tetragonal CdZnTe₂ [P4̄m2], uniaxial [001] strain of -1.6% / PET-MAD-S 1.6 (machine-learned potential) / average volume per atom 31.6 Å3/atom